{"formula": "wurtzite GaN", "sg": "P63mc", "case": "Cd on Ga's site next to interstitial Li, charge 0, atom: Li with 3 N at 1.95 to 1.97 Å, 5 Ga at 2.35 to 2.39 Å and 1 Cd at 2.40 Å, part of the defect", "xc": "HSE06 ΔSCF on r2SCAN geometries", "remark": "such values missed their lab check, which had only other elements", "Li 1s core-level shift with respect to Li_Ga in the -2 charge state [eV]": 3.46}